DFT results

Crystal; Case; Functional; Remark; Result
reaction Ru(dmbd)(CO)3* → Ru(dmbd)(CO)2* + CO* on Ru(0001) precovered with 7.5 H per nm²; 1.59 nm² cell, dmbd: 2,3-dimethylbutadiene; r2SCAN+rVV10//rev-vdW-DF2; "the same calculation in rev-vdW-DF2 missed its lab check on clean surfaces' barriers; a ligand is bound by another atom than usual"; transition-state energy relative to the adsorbed reactant 0.32 eV
reaction MoO2(acac)2* → MoO(acac)2* + O* on Mo(321); acac: acetylacetonate; optB88-vdW//rev-vdW-DF2; "the same calculation in rev-vdW-DF2 missed its lab check; the barrier may be far too high, as the path may not begin at the reactant's lowest pose"; "transition-state energy relative to the adsorbed reactant 1.37 eV; TS energy vs. gas-phase reactant -5.17 eV"